* Ga3NAs2 (I-4m2): CHGNet 0.3.0+D3(BJ) (machine-learned potential) (remark: without LO-TO splitting) maximum zone-center phonon frequency (no LO-TO splitting) 260 cm^-1
* SnSi7 (R3m): PET-OMat-S (machine-learned potential) (remark: without LO-TO splitting) maximum zone-center phonon frequency (no LO-TO splitting) 488 cm^-1
* Ga2PAs (P3m1), at 4.5 GPa: CHGNet 0.3.0 (machine-learned potential) (remark: without LO-TO splitting) maximum zone-center phonon frequency (no LO-TO splitting) 282 cm^-1
* Ga2BAs3 (P3m1), +2% biaxial strain in the (0001) plane, other dimensions held: MACE-MPA-0 (machine-learned potential) (remark: without LO-TO splitting) maximum zone-center phonon frequency (no LO-TO splitting) 419 cm^-1